Simulation summary

Crystal; System; Functional; Remark; Transition level above valence band of amorphous InGa3Zn2O8 (+1/0) [eV]
hydrogen interstitial near the heterointerface of an amorphous Al2O3 film on amorphous InGa3Zn2O8; 0.6 Å into the amorphous InGa3Zn2O8 from interface 1, bonded to 1 O at charge +1, bonded to 1 Ga + 1 Zn at charge -1; DFT (r2SCAN); "one site in one model; one charge is only metastable; the H stays a proton, with its electrons on the stack's own atoms; not converged with the cell's size; the same calculation in HSE06 missed its lab check"; 4.42